Computed values

With r2SCAN+D3(BJ)+SOC, we obtain for a S_{P} center (site 2 of 3) in orthorhombic In₄Al₂P₃As₃ (space group Pmm2) (1 in every 6 substituted) a ΔE_sub of 0.36 eV. Calculations on Bi substituting for Ge (site 4 of 5) in SnGe5 (space group P63mc) (1 in 40) with WC (remark: doubtful: it includes the strain energy of another functional's geometry) yield a ΔE_sub of 0.76 eV.